First-principles data

At the DFT-HSE06 level, KRbBr2F2 in Cmmm (m/n superlattice, m = 1, n = 1) shows a volume of 26.2 Å³/atom.
At the GLLB-SC level, Zn2SiGeP2Sb2 in P1 (1 + 1 superlattice) (remark: doubtful) shows an electron effective mass of 0.16 m_e.
According to MVS, Zr2Pd4ZnGa in P-3m1 (m/n superlattice, m = 1, n = 1) has a density of states within about 0.4 eV of the Fermi level of 0.586 states/eV per atom.
At the DFT-HSE06 level, Ti6MoFe in Pm-3 shows a volume of 15.3 Å³/atom.
At the DFT-PBEsol level, BaSr2SnO in P4/mmm shows a formation energy of -1.54 eV/atom.
At the PET-OMat-S (machine-learned potential) level, TaIr in P4/mmm shows a shear modulus (Hill average) of 99.83 GPa, a Young's modulus (Hill average) of 265.6 GPa, an elastic constant C11 of 408.1 GPa, an elastic constant C12 of 171.7 GPa, an elastic constant C13 of 187.6 GPa and an elastic constant C33 of 441.2 GPa.
According to DFT-HSE06, an ultrathin sheet of Mn2SSe2 (bilayer, one layer rotated by 180°, Se directly above S) has a magnetic moment of 1.60 μB/atom.
At the r²SCAN+D3(BJ) level, an ultrathin sheet of nickel dioxide (bilayer, 180° twist, O on top of O) shows an ionization potential of 8.63 eV.